Calculated properties

polar o-ZrO2 with 6.25% of the cations replaced by Si (biaxially strained (-1%) (111) film, one Zr30Si2O64 special quasi-random supercell, monodomain state, direction 1 the long axis and direction 3 the polar axis, with P measured from fluorite) was studied in LDA (remark: not checked against measurements), where its effective piezoelectric coefficient d33,f of a clamped film along the film normal equals -3.13 pm/V. Within PBE0-D3(BJ)/SMD//B3LYP-D4, the formation of Si(OH)4 and YCl(OH)2(H2O) from HCl and Y(OH)2(OSi(OH)3)(H2O) in aqueous solution (undissociated solutes at 1 mol L⁻¹ in pure water, no explicit solvent molecules) (remark: checked against only a few measurements) is found to have a ΔG_rxn at 25 °C of -61.1 kJ/mol. Within PBEsol ΔSCF on r²SCAN+rVV10 geometries, an O atom (bonded to C; one of 4 alike) of intact adsorbed Cr(CO)6 on clean (110)-oriented NiAl surface (at a coverage of 1.08/nm²) (remark: its lab check passed, but had no case like this; at best metastable, as a reacted form is lower; a charge-transfer final state, so the main line may lie higher) is found to have an O 1s core-level binding energy (CLBE, Fermi-level reference, aligned to one measured peak) of 533.08 eV. Migration of the Nb_Zr–V_Zr pair in baddeleyite (ZrO2) (path: the lowest for long-range travel along one line, charge -3) was studied in HSE06 (remark: a rival form or path lies close; not checked against measurements), where its migration volume (positive if pressure raises the barrier) equals 5.5 Å³, its ∂E_m/∂ε_biax in the (001) plane, tensile strain positive equals 24 meV/% and its strain sensitivity of the diffusion (migration) barrier, ∂E_m/∂ε, uniaxial stress along [100], tension positive equals -65 meV/%. Within B3LYP-D4/C-PCM with no outer waters, [In(SO4)(H2O)5]+ in water (octahedral, singlet, ligand bound by 1 sulfuryl O; ligand, in any protonation state: sulfate) is found to have a bond length from In to the ligand's sulfuryl O of 2.134 Å, a shortest indium–water bond length of 2.201 Å and a maximum In–O(water) bond length of 2.214 Å. the reaction TiI2* → TiI* + I* on Si-terminated TiSi(210) (axes b < c < a) was studied in RPBE//rev-vdW-DF2, where its activation barrier relative to the adsorbed reactant equals 1.25 eV. Within scalar-relativistic Hartree-Fock, a pair of neutral V and Au atoms in vacuum (lowest-energy electronic solution found, vs. two non-interacting atoms) (remark: not checked against measurements) is found to have an interaction energy at a separation of 2.2 Å of -0.116 eV. A substitutional magnesium impurity at the silicon site in cobalt silicide (CoSi2) in No. 225 was studied in r2SCAN (remark: not checked against measurements), where its formation energy above that of the most favorable Mg site, at the Co-rich extreme where the formation energy of a native defect falls to zero equals 0.00 eV, its formation energy above that of the most favorable Mg site, at the Si-rich extreme where the formation energy of a native defect falls to zero equals 0.35 eV and its E_f − E_f,min for Mg sites at mid-range chemical potentials equals 0.11 eV. cyclo[CH(O)CH2CH2CHCHCH]* → cyclo[CCH(O)CH2CH2CHCH]* + H* on Ru(10-11) was studied in harmonic transition-state theory on RPBE//rev-vdW-DF2, where its log10 k_fwd (s⁻¹) at 200 °C equals 9.2, its log10 k_fwd (s⁻¹) at 300 °C equals 9.9, its log10 k_fwd (s⁻¹) at 400 °C equals 10.4 and its log10 of the reverse rate constant in s⁻¹ at 300 °C, per site at unit coverages equals 7.9. The model's only O atom bonded to two Hf and one Si in the amorphous SiO2 on the channel's lower face in a stack of HfO2/SiO2 on Si(001) (model 2) was studied in PBEsol on HSE06 geometries (remark: atoms' shifts narrowly missed their lab check; one small model of the interface; includes this model's interface dipole), where its initial-state O 1s binding-energy shift (relative to the mean line inside the amorphous SiO2 on the channel's upper face) equals -0.17 eV. A substitutional cobalt impurity at the aluminum site in zinc-blende AlAs in No. 216 was studied in r2SCAN, where its closest cobalt–arsenic distance, charge state 0 equals 2.38 Å, its Co off-site displacement, q = 0 equals 0.02 Å, its closest cobalt–arsenic distance, charge state -1 equals 2.40 Å and its Co off-site displacement, q = -1 equals 0.03 Å. SbMe3 adsorbed on α-cristobalite SiO2(101) with 4.9 single silanols per nm² (molecular adsorption, coverage 0.61 nm⁻²) was studied in r²SCAN+rVV10, where its Bader net charge on the adsorbed molecule or its fragments equals 0.08 e and its E_vac(after adsorption) − E_vac(before adsorption) equals -0.30 eV.